Simulation summary

compound; case; method; remark; band composition (share of the assigned motion) [%]
Q³ α-cristobalite SiO2(101) surface (4.9 SiOH nm⁻²); "band of the bend of OH bonded to Si (mixed with the Si-O stretch of OH bonded to Si; the lower in wavenumber of 2 such; one mode per cell) at the reacting site before the step O-HfCl3* + iPrOH → O-HfCl2(OiPr)* + HCl (earlier: HfCl4 binds at O-H and loses Cl as HCl), cell covering 1.6 square nanometres"; r2SCAN+rVV10; -; 70
hydroxylated monoclinic HfO2(-111) with terminal and bridging OH densities of 2.3 and 2.3 nm⁻² respectively; "band of the antisymmetric Si-Cl stretch of Cl bonded to Hf and Si (mixed with the antisymmetric Hf-O stretch of O bonded to three Hf and Si; antisymmetric Hf-O stretch of OH bonded to two Hf; one mode per cell) at the reacting site after the step O-H* + SiCl4 → O-SiCl3* + HCl, cell covering 1.3 square nanometres"; r2SCAN+rVV10; "the product may have lower forms; less sure, as it couples to atoms that were held"; 39